crystal & symmetry & case & theory & remark & result \\
\hline
rhombohedral LuPb2TaO6 & #146 & - & MS2 & - & hole effective mass mh* harmonically averaged over directions 1.042 m_e \\
Rb4SrSe2F2 & P4/mmm & - & PBE+D3(BJ) & doubtful & hole effective mass mh* harmonically averaged over directions 3.014 m_e \\
Sc2NBr3 & Ibam & at 3 GPa & r2SCAN & - & hole effective mass mh* harmonically averaged over directions 0.561 m_e \\
tetragonal Hf2GeSiO8 & #82 & under uniaxial strain of +3% in the [100] direction, other dimensions fixed & PBEsol & - & hole effective mass mh* harmonically averaged over directions 1.331 m_e; longitudinal stress in uniaxial tension (+) or compression (−) 12.22 GPa \\
orthorhombic ordered W0.75Mo0.25S2 & #44 & (010) in-plane biaxial strain of -0.8% & PBE+D3(BJ) & - & hole effective mass mh* harmonically averaged over directions 0.688 m_e; energy difference ΔE with respect to the unstrained lattice 2.255 meV/atom; average in-plane stress (tensile positive) -2.457 GPa \\
triclinic As2S3 & #2 & uniaxially strained by -0.75% along [100] & LDA & - & hole effective mass mh* harmonically averaged over directions 1.185 m_e \\
monoclinic Al5PAs2Sb2 & #8 & uniaxially strained by +1.2% along [001] & PBE & doubtful & hole effective mass mh* harmonically averaged over directions 0.338 m_e \\
trigonal ordered Ge0.25Si0.75 & #143 & - & LDA & - & hole effective mass mh* harmonically averaged over directions 0.202 m_e \\
TiSiO4 & Cmmm & - & PBE & - & hole effective mass mh* harmonically averaged over directions 1.820 m_e \\
trigonal MgCd2ZnS4 & #156 & uniaxially strained by -1% along [1-100] & PBEsol & - & hole effective mass mh* harmonically averaged over directions 0.450 m_e; energy difference ΔE with respect to the unstrained lattice 0.460 meV/atom; longitudinal stress in uniaxial tension (+) or compression (−) -0.546 GPa \\
MoO3 & Ama2 & - & PBE & doubtful & hole effective mass mh* harmonically averaged over directions 2.865 m_e \\
ordered GeS0.5Se0.5 & - & isolated sheet & PBE & - & hole effective mass mh* harmonically averaged over directions 0.175 m_e \\